At the DFT-r2SCAN level, Ti at the Σ5 (310)[001] symmetric tilt grain boundary in bcc Mo (occupying Mo lattice sites, 1.27 solutes per nm²) (remark: the solute's site lies off the boundary plane) shows a minimum Ti–Mo separation of 2.64 Å, a Bader charge q_B of the Ti impurity of 1.19 e and a GB expansion along the plane normal, referenced to the clean GB of 0.00 Å.